formula; space group; lab value; theory; result
Al₆N₅As; R3; -; DFT (PBEsol); "VRH shear modulus G 88.12 GPa; Young's modulus E in the Hill approximation 223.6 GPa; single-crystal elastic constant C11 295.9 GPa; single-crystal elastic constant C12 114.5 GPa; single-crystal elastic constant C13 85.09 GPa"
Xe; Fm-3m; -; r²SCAN+D3(BJ); "VRH shear modulus G 1.86 GPa; Young's modulus E in the Hill approximation 4.61 GPa; single-crystal elastic constant C11 4.44 GPa; single-crystal elastic constant C12 2.23 GPa; single-crystal elastic constant C44 2.63 GPa"
Hf₃Ga₂; P4/mbm; -; SevenNet-l3i5 (machine-learned potential); "VRH shear modulus G 37.36 GPa; Young's modulus E in the Hill approximation 102.2 GPa; single-crystal elastic constant C11 179.1 GPa; single-crystal elastic constant C12 108.4 GPa; single-crystal elastic constant C13 112.6 GPa; single-crystal elastic constant C33 139.9 GPa"
Ru₃RhNiAl₅; P4mm; -; DFT (PBEsol); "VRH shear modulus G 111.2 GPa; Young's modulus E in the Hill approximation 282.8 GPa; single-crystal elastic constant C11 324.7 GPa; single-crystal elastic constant C12 152.0 GPa; single-crystal elastic constant C13 140.2 GPa; single-crystal elastic constant C33 347.1 GPa"
NiAg₂Sn₄; C2/m; -; PET-OMat-S (machine-learned potential); "VRH shear modulus G 25.13 GPa; Young's modulus E in the Hill approximation 66.88 GPa; isotropic Poisson ratio (VRH) 0.330; longitudinal sound velocity v_l (polycrystalline) 3.504 km s⁻¹; v_t (polycrystal) 1.763 km s⁻¹; θ_D from the mean sound velocity 210.1 K"
NiAgCu₂; P2/m; -; SevenNet-0 (machine-learned potential); "VRH shear modulus G 34.19 GPa; Young's modulus E in the Hill approximation 94.36 GPa; isotropic Poisson ratio (VRH) 0.380; longitudinal sound velocity v_l (polycrystalline) 4.378 km s⁻¹; v_t (polycrystal) 1.925 km s⁻¹; θ_D from the mean sound velocity 273.7 K"
InAlB2Sb4; I-42m; -; DFT (r2SCAN); "VRH shear modulus G 41.06 GPa; Young's modulus E in the Hill approximation 102.2 GPa; single-crystal elastic constant C11 101.6 GPa; single-crystal elastic constant C12 47.33 GPa; single-crystal elastic constant C13 45.05 GPa; single-crystal elastic constant C33 126.3 GPa"
Ba₂TaSnO₆; P4/mmm; -; SevenNet-l3i5 (machine-learned potential); "VRH shear modulus G 77.72 GPa; Young's modulus E in the Hill approximation 186.1 GPa; single-crystal elastic constant C11 251.8 GPa; single-crystal elastic constant C12 53.51 GPa; single-crystal elastic constant C13 38.45 GPa; single-crystal elastic constant C33 174.4 GPa"
AgAlSnO₄; I-4; -; MACE-MPA-0 (machine-learned potential); "VRH shear modulus G 16.11 GPa; Young's modulus E in the Hill approximation 43.00 GPa; single-crystal elastic constant C11 66.21 GPa; single-crystal elastic constant C12 25.54 GPa; single-crystal elastic constant C13 36.53 GPa; single-crystal elastic constant C33 61.06 GPa"
ST12 germanium; -; "Ge (Fd-3m): Young's modulus 141 GPa (orientation average); Ge (cubic, Fd-3m): shear modulus 53.82 GPa (298 K)"; GFN1-xTB (tight binding); "VRH shear modulus G 38.23 GPa; Young's modulus E in the Hill approximation 94.30 GPa; single-crystal elastic constant C11 137.2 GPa; single-crystal elastic constant C12 32.43 GPa; single-crystal elastic constant C13 32.17 GPa; single-crystal elastic constant C33 79.44 GPa"
Pb₄SnS₃Se₂; I4/mmm; -; PET-MAD-S 1.6 (machine-learned potential); "VRH shear modulus G 25.18 GPa; Young's modulus E in the Hill approximation 64.98 GPa; single-crystal elastic constant C11 84.83 GPa; single-crystal elastic constant C12 54.28 GPa; single-crystal elastic constant C13 16.27 GPa; single-crystal elastic constant C33 121.6 GPa"
Sc₂Ir₃PdSi₄; P-4m2; -; SevenNet-0 (machine-learned potential); "VRH shear modulus G 14.19 GPa; Young's modulus E in the Hill approximation 41.41 GPa; single-crystal elastic constant C11 168.5 GPa; single-crystal elastic constant C12 161.4 GPa; single-crystal elastic constant C13 163.9 GPa; single-crystal elastic constant C33 238.5 GPa"
UAgSi; P6₃/mmc; -; SevenNet-l3i5 (machine-learned potential); "VRH shear modulus G 51.53 GPa; Young's modulus E in the Hill approximation 135.7 GPa; single-crystal elastic constant C11 188.3 GPa; single-crystal elastic constant C12 113.0 GPa; single-crystal elastic constant C13 82.77 GPa; single-crystal elastic constant C33 181.2 GPa"
Zn₃Hg₂SeTe₄; R3m; -; SevenNet-0 (machine-learned potential); "VRH shear modulus G 12.02 GPa; Young's modulus E in the Hill approximation 32.76 GPa; single-crystal elastic constant C11 56.36 GPa; single-crystal elastic constant C12 30.71 GPa; single-crystal elastic constant C13 29.07 GPa; single-crystal elastic constant C33 67.50 GPa"
YbCuIn5; P4/mmm; -; MACE-MPA-0 (machine-learned potential); "VRH shear modulus G 19.78 GPa; Young's modulus E in the Hill approximation 52.07 GPa; single-crystal elastic constant C11 74.20 GPa; single-crystal elastic constant C12 33.54 GPa; single-crystal elastic constant C13 35.25 GPa; single-crystal elastic constant C33 68.15 GPa"
TiC (titanium carbide); P6₃/mmc; "TiC (Fm-3m): shear modulus 186 GPa (single crystal, 298 K, carbon-deficient, C/Ti 0.91), Young's modulus 440 GPa, longitudinal speed of sound 10.03 km/s (298 K), transverse speed of sound 6.1 km/s (ceramic, 96% dense, pulse-echo ultrasonic); TiC (NaCl type, Fm-3m): Poisson's ratio 0.188 (ceramic, 296 K, hot pressed, porosity below 2%)"; GFN1-xTB (tight binding); "VRH shear modulus G 122.0 GPa; Young's modulus E in the Hill approximation 308.4 GPa; ΔE relative to the B1 phase 172.2 meV per atom; isotropic Poisson ratio (VRH) 0.264; longitudinal sound velocity v_l (polycrystalline) 8.931 km s⁻¹; v_t (polycrystal) 5.061 km s⁻¹"
Hf₂ZrCo₃; P4/mmm; -; DFT (PBEsol); "VRH shear modulus G 43.95 GPa; Young's modulus E in the Hill approximation 120.4 GPa; single-crystal elastic constant C11 200.3 GPa; single-crystal elastic constant C12 109.6 GPa; single-crystal elastic constant C13 140.3 GPa; single-crystal elastic constant C33 215.5 GPa"
Ga5AsSe4; Immm; -; MACE-MPA-0 (machine-learned potential); "VRH shear modulus G 30.27 GPa; Young's modulus E in the Hill approximation 77.20 GPa; isotropic Poisson ratio (VRH) 0.275; longitudinal sound velocity v_l (polycrystalline) 4.079 km s⁻¹; v_t (polycrystal) 2.272 km s⁻¹; θ_D from the mean sound velocity 273.3 K"
Li₂GeSe₃; Cm; -; DFT (r2SCAN); "VRH shear modulus G 10.00 GPa; Young's modulus E in the Hill approximation 26.23 GPa; isotropic Poisson ratio (VRH) 0.311; longitudinal sound velocity v_l (polycrystalline) 3.129 km s⁻¹; v_t (polycrystal) 1.639 km s⁻¹"
Nb₂MoAl₇Co; Cm; -; PET-OMat-S (machine-learned potential); "VRH shear modulus G 70.96 GPa; Young's modulus E in the Hill approximation 181.2 GPa; isotropic Poisson ratio (VRH) 0.277; longitudinal sound velocity v_l (polycrystalline) 6.647 km s⁻¹; v_t (polycrystal) 3.694 km s⁻¹; θ_D from the mean sound velocity 492.6 K"
WCo7; I4/mmm; -; PET-OMat-S (machine-learned potential); "VRH shear modulus G 109.5 GPa; Young's modulus E in the Hill approximation 275.6 GPa; single-crystal elastic constant C11 283.2 GPa; single-crystal elastic constant C12 149.0 GPa; single-crystal elastic constant C13 146.6 GPa; single-crystal elastic constant C33 262.9 GPa"
BaCu₂Si; R3m; -; MACE-MPA-0 (machine-learned potential); "VRH shear modulus G 14.49 GPa; Young's modulus E in the Hill approximation 39.42 GPa; single-crystal elastic constant C11 126.5 GPa; single-crystal elastic constant C12 46.36 GPa; single-crystal elastic constant C13 8.20 GPa; single-crystal elastic constant C33 73.41 GPa"
C28H26Sn2; P-1; -; SevenNet-0+D3(BJ) (machine-learned potential); "VRH shear modulus G 3.38 GPa; Young's modulus E in the Hill approximation 9.08 GPa; isotropic Poisson ratio (VRH) 0.343"
BaAgGa₃; I4mm; -; PET-OMat-S (machine-learned potential); "VRH shear modulus G 22.89 GPa; Young's modulus E in the Hill approximation 58.43 GPa; single-crystal elastic constant C11 74.49 GPa; single-crystal elastic constant C12 21.12 GPa; single-crystal elastic constant C13 31.52 GPa; single-crystal elastic constant C33 75.99 GPa"
Pt₂AgNiSi₄; Pm; -; MACE-MPA-0 (machine-learned potential); "VRH shear modulus G 43.91 GPa; Young's modulus E in the Hill approximation 119.5 GPa; isotropic Poisson ratio (VRH) 0.361; longitudinal sound velocity v_l (polycrystalline) 4.639 km s⁻¹; v_t (polycrystal) 2.165 km s⁻¹; θ_D from the mean sound velocity 295.4 K"
In₂Al₃PAs₄; Imm2; -; PET-OMat-S (machine-learned potential); "VRH shear modulus G 33.78 GPa; Young's modulus E in the Hill approximation 85.65 GPa; isotropic Poisson ratio (VRH) 0.268; Vickers hardness (empirical model) 5.101 GPa; longitudinal sound velocity v_l (polycrystalline) 5.016 km s⁻¹; v_t (polycrystal) 2.826 km s⁻¹"
Zn₂ScPd₃; P4/mmm; -; PET-OMat-S (machine-learned potential); "VRH shear modulus G 33.51 GPa; Young's modulus E in the Hill approximation 92.18 GPa; single-crystal elastic constant C11 140.1 GPa; single-crystal elastic constant C12 128.0 GPa; single-crystal elastic constant C13 93.49 GPa; single-crystal elastic constant C33 203.7 GPa"
Cs₂BaCdAs₂; C2; -; SevenNet-0 (machine-learned potential); "VRH shear modulus G 6.87 GPa; Young's modulus E in the Hill approximation 17.47 GPa; highest zone-center phonon frequency of the computed cell 146.8 cm^-1; relative energy vs. P-4m2 ordering -7.329 meV per atom; isotropic Poisson ratio (VRH) 0.271; longitudinal sound velocity v_l (polycrystalline) 2.188 km s⁻¹"
In₂Al₅P₅Sb₂; R3m; -; MACE-MPA-0 (machine-learned potential); "VRH shear modulus G 30.94 GPa; Young's modulus E in the Hill approximation 81.33 GPa; single-crystal elastic constant C11 119.9 GPa; single-crystal elastic constant C12 50.52 GPa; single-crystal elastic constant C13 46.91 GPa; single-crystal elastic constant C33 129.3 GPa"
In₂Cu₂BiSb; P-4m2; -; DFT-LDA; "VRH shear modulus G 9.56 GPa; Young's modulus E in the Hill approximation 27.58 GPa; single-crystal elastic constant C11 91.30 GPa; single-crystal elastic constant C12 84.56 GPa; single-crystal elastic constant C13 61.69 GPa; single-crystal elastic constant C33 116.4 GPa"
Al4NP2As; Pmm2; -; GFN1-xTB (tight binding); "VRH shear modulus G 35.84 GPa; Young's modulus E in the Hill approximation 92.12 GPa; isotropic Poisson ratio (VRH) 0.285; Vickers hardness (empirical model) 5.412 GPa; longitudinal sound velocity v_l (polycrystalline) 6.477 km s⁻¹; v_t (polycrystal) 3.551 km s⁻¹"
Fr₂AgBr₆; Fm-3m; -; PET-MAD-S 1.6 (machine-learned potential); "VRH shear modulus G 1.10 GPa; Young's modulus E in the Hill approximation 3.23 GPa; single-crystal elastic constant C11 21.42 GPa; single-crystal elastic constant C12 20.57 GPa; single-crystal elastic constant C44 2.02 GPa; isotropic Poisson ratio (VRH) 0.474"